Simulation summary

InGaZnO4 (amorphous), O atom (bonded to 2 Ga and 2 Zn; 2.63 Å from the defect) at an O vacancy (charge +2; the missing O was bonded to 1 In, 1 Ga and 2 Zn; nearest metals Zn at 1.9 Å, Ga at 2.4 Å, Zn at 2.5 Å, In at 2.6 Å and Ga at 3.4 Å) | HSE06 on r2SCAN geometries (remark: such values missed their lab check; a learned potential made the glass; includes a lasting rearrangement of the glass) | ¹⁷O quadrupolar coupling constant C_Q: 4.17 MHz